First-principles data

Task: estimate the r2SCAN result for an O atom (bonded to 1 Ga and 3 Zn at 1.85 to 2.10 Å) (the 3rd highest in coupling of 3 such) in amorphous Ga-Zn oxide (Ga:Zn = 1:2) (defect-free, quenched sample 7) (remark: such values missed their lab check; a learned potential made the glass).
Answer: quadrupole coupling C_Q of ¹⁷O -3.51 MHz and field-gradient asymmetry η 0.44

Q: What does PBEsol ΔSCF on r²SCAN+rVV10 geometries give for a surface O atom (bonded to H and Al, and to Zr of the adsorbate; donating an H bond to O; level with the adsorbate-free surface's top heavy atom; one of 2 alike) beside intact adsorbed ZrCl4 on AlN(10-10) surface with every topmost Al capped by one OH and every topmost N by one H (areal coverage of 1.08 per square nanometer) (remark: its lab check passed, but had no case like this; the surface is metastable, as it has a lower form)?
A: The core-level O 1s binding energy (from the vacuum level of the adsorbate-free surface, calibrated to one measured line) is 536.85 eV.

Task: estimate the optB88-vdW//rev-vdW-DF2 result for monatomic chlorine adsorbed on the (110) facet of NiAl terminated by both Al and Ni after adsorption of 22.4 nickel atoms per square nanometer (in-plane cell area 0.94 nm²) (remark: the same calculation in rev-vdW-DF2 missed its lab check on clean surfaces; the surface itself rearranges; the layer rearranges into a lower form than its reference).
Answer: adsorption energy (negative if bound) -3.91 eV and change in adsorption energy from the clean surface (positive if weaker) -0.62 eV

Task: estimate the r²SCAN+rVV10 result for a wurtzite Al0.67Sc0.33N(0001) film sandwiched between Ru-terminated RuAl(001) electrodes under short-circuit conditions (8 cation planes thick, ordered alloy with zigzag chains of the rarer cation, CsCl-type RuAl strained to fit the film, abrupt single-domain model, polarized from bottom to top, with one N moved from the film's outermost layer into the electrode at the bottom interface, one per 83 Å², neutral cell, planes counted from the interface that the polarization points away from) (remark: not checked against measurements; the electrode is strained by up to 5.5%).
Answer: density of states at the Fermi level in cation plane 1 0.051 per eV per cation, density of states at the Fermi level in cation plane 2 0.0064 per eV per cation, density of states at the Fermi level in cation plane 3 0.00065 per eV per cation, density of states at the Fermi level in cation plane 4 0.00011 per eV per cation, density of states at the Fermi level in cation plane 5 0.00015 per eV per cation and density of states at the Fermi level in cation plane 6 0.00086 per eV per cation

Task: estimate the ωB97M-V/SMD//B3LYP-D4 with no outer waters result for the aqueous conversion of [Mn(C3H4N2)2(H2O)5]²⁺ (pentagonal bipyramidal, sextet, ligand bound by 2 ring N, protonated at ring N ×2) to [Mn(C3H4N2)2(H2O)4]²⁺ (octahedral, sextet, ligand bound by 2 ring N, protonated at ring N ×2) (balanced by liquid water; ligand, in any protonation state: pyrazole) (remark: not checked against measurements).
Answer: standard Gibbs energy change at 25 °C -21.0 kJ/mol

Task: estimate the r2SCAN result for the 96 O atoms in a-In-Zn-O (cation ratio In:Zn = 2:1) (pristine, quenched model 5) (remark: such values missed their lab check; a learned potential made the glass).
Answer: mean size of the quadrupole coupling C_Q of ¹⁷O (over all) 2.75 MHz, mean size of the quadrupole coupling C_Q of ¹⁷O (over the 19 bonded to 3 metals) 4.46 MHz, mean size of the quadrupole coupling C_Q of ¹⁷O (over the 74 bonded to 4 metals) 2.32 MHz and mean size of the quadrupole coupling C_Q of ¹⁷O (over the 3 bonded to 5 metals) 2.48 MHz

Task: estimate the HSE06 result for an added O atom (bonded to 2 Si at 1.62 Å with an angle of 124°; 1.1 Å into the amorphous SiO2 from the Si/SiO2 interface at the channel's upper face) at interstitial O (charge 0; 1.1 Å into the amorphous SiO2 from the Si/SiO2 interface at the channel's upper face) in a stack of HfO2/SiO2 bilayer on (001) silicon (remark: one small model of the interface; atoms move off their sites).
Answer: intrinsic-atomic-orbital (IAO) charge of O (ground state) -0.92 e

Task: estimate the rev-vdW-DF2 result for the transfer of one hydrogen atom from Si2H6* to the surface, leaving SiH3SiH2*, on Cl-modified CoSi(100) (Co/Si-terminated, 8.5 preadsorbed Cl/nm²) (in-plane cell area 1.17 nm²) (remark: not checked against measurements; the surface itself rearranges; it may split as it lands; the layer rearranges into a higher form than its reference, and a lower one may exist).
Answer: reaction energy (each species adsorbed separately) 0.56 eV

Task: estimate the HSE06 (relaxed in HSE06) result for O at an interstitial site in amorphous In-Ga oxide (In:Ga = 1:1 at. ratio) (site where the 0 charge state forms a peroxide anion, one O coordinated to three In at 2.26, 2.31 and 2.41 Å, the other to two In at 2.16 and 2.30 Å) (remark: a learned potential made the glass; not checked against measurements, and a related check on crystals missed; the RPA puts such levels lower in energy; one site in one model).
Answer: transition level below conduction band (0/-2) 1.12 eV

Q: What does r2SCAN give for 0.781 at.% Ti-substituted Si (Fd-3m, impurity density 3.9×10²⁰ cm⁻³) (neutral dopants in a periodic supercell, undoped r2SCAN lattice parameters, without SOC) (remark: not checked against measurements)?
A: The mean energy of the Ti d level in the conduction band (above the valence band edge) is 1.24 eV, the bottom of the Ti d level in the conduction band (above the valence band edge) is 0.73 eV, the top of the Ti d level in the conduction band (above the valence band edge) is 1.91 eV, the filling of the Ti d level in the conduction band is 0.0 % and the share on Ti of the Ti d level in the conduction band is 51 %.

Task: estimate the LDA result for a bilayer of H-MoSeTe (Se-Mo-Te from the bottom) on H-MoSeTe (Te-Mo-Se from the bottom) in AbA BcB stacking (sites labeled bottom to top, uppercase for anions and lowercase for cations) (remark: not checked against measurements).
Answer: interlayer spacing between the facing atomic planes 2.937 Å, electrostatic potential step (vacuum above minus below) -96.4 mV, interlayer shear mode of rigid layers 19.6 cm-1, interlayer breathing mode of rigid layers 30.3 cm-1, splitting of the top two valence bands at K 99 meV and mean electrostatic potential at the upper layer's atoms minus the lower's -93.4 mV

Q: What does HSE06-D3(BJ)//r²SCAN+rVV10 give for the reaction BH3(g) → BH2* + H* (dissociative adsorption) at two bonded surface atoms (bare Si and bare Si) on otherwise H-terminated Si(110) (A = 1.25 nm² per surface cell) (remark: r2SCAN+rVV10 missed its lab check on barriers; a higher saddle may lie on the way; the saddle covers only a later part of the step; the saddle covers only part of the step)?
A: The reverse barrier is 0.29 eV.

Task: estimate the RPBE//rev-vdW-DF2 result for Al(CH3)3 adsorbed on Al/Sc-terminated Al3Sc(111) precovered with 2.5 (MeCp) per nm² (in-plane cell area 2.03 nm²) (remark: the same calculation in rev-vdW-DF2 missed its lab check on clean surfaces; the surface itself rearranges; may include a further rebuilding of the surface; the clean surface's cell may differ in width; it binds differently on the clean surface).
Answer: change in adsorption energy from the clean surface (positive if weaker) 0.37 eV

Task: estimate the PBEsol on r²SCAN geometries result for dissolved Os in Ru (P63/mmc) (remark: the same calculation in r2SCAN missed its lab check on differences between solutes).
Answer: equilibrium activation energy of diffusion by vacancies, from its most stable site 5.78 eV

Task: estimate the HSE06 on r²SCAN geometries result for a Zn atom (bonded to 4 O; 3.26 Å from the defect) at interstitial H (charge +1; as a hydroxyl; nearest metals Zn at 2.2 Å, Zn at 2.4 Å, Ga at 2.4 Å, In at 2.7 Å and Zn at 2.8 Å) in amorphous In-Ga-Zn oxide (In:Ga:Zn = 1:3:6) (remark: such values missed their lab check; a learned potential made the glass).
Answer: quadrupole coupling C_Q of ⁶⁷Zn 22.7 MHz

Q: What does rev-vdW-DF2//r²SCAN+rVV10 give for WCl5 on a suspended single layer of WSe2 (0.66 intact molecules per nm²) (remark: not checked against measurements; the gap nearly closes, so it's sensitive to the cell and method)?
A: The adsorption energy (negative if bound) is -0.45 eV.

Q: What does r²SCAN+rVV10 on rev-vdW-DF2 geometries give for an ordered monolayer of the alcohol C10H5F17O (R-OH → RO* + ½ H2, R = 1H,1H,2H,2H-perfluorodecyl) on (111) face of bare iridium (3.14 × 10¹⁴ molecules/cm², 2 per cell) (remark: this kind of calculation missed its lab check; such changes were mostly too negative)?
A: The change in work function on coating is 0.06 eV.

Task: estimate the HSE06 on r²SCAN geometries result for a Ga atom (bonded to 4 O; 3.68 Å from the defect) at an O vacancy with one H 4.2 Å away (charge -1; as H on metal; the missing O was bonded to 2 In and 1 Zn; the metals nearest to the vacant site are In at 1.6 Å, In at 1.8 Å, Zn at 2.2 Å, Zn at 2.6 Å and In at 3.4 Å) in underdense amorphous InGaZnO4 of density 5.24 g/cm³ (remark: such values missed their lab check; a learned potential made the glass; metals trap two of the electrons, and in HSE06 such forms are almost never as stable as charge +1; the sign means little, as η is near 1).
Answer: quadrupole coupling C_Q of ⁷¹Ga -7.8 MHz

Q: What does optB86b-vdW on r²SCAN geometries give for Sn migration by the vacancy mechanism in NbAl3 (I4/mmm) (on Al's site, paired with a vacancy of Al) (remark: not checked against measurements)?
A: The solute-vacancy binding energy (positive if they attract) is 0.40 eV.

Task: estimate the HSE06 ΔSCF on r²SCAN+rVV10 geometries result for a C atom (bonded to 2 H and C, and to Ge of the surface) of intact adsorbed C2H4 on pristine Si0.5Ge0.5(100) with buckled dimers in a p(2×2) arrangement (areal coverage of 0.82 per square nanometer) (remark: not checked against measurements; one random arrangement of the alloy).
Answer: core-level C 1s binding-energy shift (relative to C bonded to 2 H and C in gaseous C2H4) -2.07 eV

Q: What does PBEsol give for the band of the bend of CH bonded to two C and Hf (mixed with the C-C stretch of CH bonded to two C and Hf; the 2nd highest in wavenumber of 4 such; 6 modes per cell) at the reacting site after the step O-H* + Hf(MeCp)2Me(OMe) → O-Hf(MeCp)2Me* + MeOH on low-cristobalite SiO2(101) (single-silanol coverage: 4.9 nm⁻²) (in-plane cell area of 1.6 nm²) (remark: not checked against measurements; the product may have lower forms; rough, from few k-points)?
A: The infrared intensity (per cell, summed over both in-plane directions) is 33 km/mol.

Q: What does transition-state theory on r²SCAN+rVV10 give for the reaction O-H* + SiH3(NiPr2) → O-SiH3* + HNiPr2 (first ligand exchange) on 4H-SiC(0001), with one OH on each top Si atom (0.98 nm² cell) (remark: this method missed its lab check on barriers; a higher saddle may lie on the way; a lower path may exist; on the hexagonally stacked one of this polytype's two terraces)?
A: The log10 of the rate constant of crossing the barrier in s⁻¹ (from the adsorbed state, 100 °C) is 5.1, the log10 of the rate constant of crossing the barrier in s⁻¹ (from the adsorbed state, 200 °C) is 6.6, the log10 of the rate constant of crossing the barrier in s⁻¹ (from the adsorbed state, 300 °C) is 7.6 and the log10 of the rate constant of crossing the barrier in s⁻¹ (from the adsorbed state, 400 °C) is 8.3.

Q: What does r²SCAN+rVV10 give for the removal of one surface atom as TiF4(g) on fluorinated anatase TiO2(001) with 4.7 terminal F per nm², after adsorption of 1.6 HF per nm² (surface area of 1.28 nm² per cell) (remark: not checked against measurements; a rebuilt layer, which a real surface needn't reach; an upper bound)?
A: The removal energy (at the easiest site found, with any ligands taken from the surface) is 3.45 eV.

Task: estimate the binary-encounter-Bethe (BEB) theory on G0W0 levels//ωB97X-D3(BJ) result for gaseous AlH(NiPr2) (name: (diisopropylamido)hydridoaluminium) (remark: not checked against measurements).
Answer: total electron-impact ionization cross section at 8 eV 0.0845 Å², total electron-impact ionization cross section at 10 eV 0.768 Å², total electron-impact ionization cross section at 12 eV 1.58 Å², total electron-impact ionization cross section at 15 eV 4.17 Å², total electron-impact ionization cross section at 20 eV 9.73 Å² and total electron-impact ionization cross section at 30 eV 17.4 Å²

Q: What does binary-encounter-Bethe (BEB) theory on Hartree-Fock orbitals with an ωB97M-V threshold give for gaseous GeH(CF3) (name: hydrido(trifluoromethyl)germanium) (remark: this method missed its lab check)?
A: The peak total electron-impact ionization cross section is 7.69 Å².

Q: What does rev-vdW-DF2 give for Rh(EtCp)(chd) adsorbed on Rh(100) (chd: 1,3-cyclohexadiene)?
A: The shortest bond from adsorbate C to surface Rh is 2.17 Å, the longest C-C bond length within the adsorbate is 1.54 Å and the longest Rh-C bond length within the adsorbate is 2.48 Å.

Q: What does r²SCAN ΔSCF on HSE06 geometries give for an O atom (bonded to 1 S at 1.51 Å and 2 Hf at 2.27 to 2.35 Å; bonded to the added S; 1.5 Å into the amorphous HfO2 from the interface) at an O vacancy with added S (charge +6; 2.2 Å into the amorphous HfO2 from the interface) in a stack of amorphous HfO2 on an amorphous In2O3 substrate (remark: atoms' shifts narrowly missed their lab check; one small model of the interface; includes a wider rearrangement of the stack)?
A: The core-level O 1s binding-energy shift (relative to the same atom without the defect) is 3.87 eV.

Q: What does r2SCAN give for the recoil ejection of F from the surface of Mo(110), with half a layer of O in threefold hollows (2×1), then modified (added F: 3.6 per nm²) (kick along the outward normal to the F atom, which has 3 F-Mo bonds to the surface and is outermost, 1.12 nm² cell at 0 K) (remark: this method missed its lab check on differences between elements' cohesive energies)?
A: The frozen-atom removal energy (to take neutral F far away with every atom frozen) is 4.95 eV.

Q: What does LC-ωPBE-D3(BJ)/SMD//B3LYP-D4 with no outer waters give for the aqueous equilibrium [Cu(C3H4N2)2]⁺ + C3H4N2 ⇌ [Cu(C3H4N2)3]⁺ (ligand, in any protonation state: imidazole) (remark: the same calculation in ωB97M-V/SMD missed its lab check; the method's mean absolute error on like measurements is 10.4 log units)?
A: The log10 of the binding constant at 25 °C is -0.8.

Q: What does HSE06 on r²SCAN geometries give for a Ga atom (bonded to 4 O and 1 H; to 5 O without the defect; 1.87 Å from the defect) at an O vacancy holding two H (charge 0; as two H on metals; the missing O was bonded to 3 In and 1 Ga; nearest metals In at 2.1 Å, Ga at 2.2 Å, In at 2.4 Å, In at 2.4 Å and Ga at 3.7 Å) in In-Ga-Zn oxide (amorphous, 3:2:1 metal atomic ratio) (remark: such values missed their lab check; a learned potential made the glass)?
A: The quadrupole coupling C_Q of ⁷¹Ga is 20.8 MHz.

Q: What does r2SCAN give for an In atom (bonded to 5 O; to 6 O without the defect; 3.71 Å from the defect) at interstitial H (charge -1; as H on metal; nearest metals Ga at 1.6 Å, In at 2.3 Å, In at 2.9 Å, In at 3.5 Å and In at 3.6 Å) in a-In-Ga-O (cation ratio In:Ga = 2:1) (remark: such values missed their lab check, which had only other elements; a learned potential made the glass; usually not the lowest form at this charge; includes a lasting rearrangement of the glass)?
A: The quadrupole coupling C_Q of ¹¹⁵In is 483 MHz and the field-gradient asymmetry η is 0.23.

Task: estimate the r2SCAN result for an Ar interstitial in orthorhombic YF3 (Pnma, no. 62) (remark: this charge state isn't settled).
Answer: distance from the Ar atom to its nearest neighbour, Y (charge +2) 2.64 Å